Calculated properties

SrCu3Ga2 (space group Cmcm) by r²SCAN => formation energy per atom -0.26 eV atom⁻¹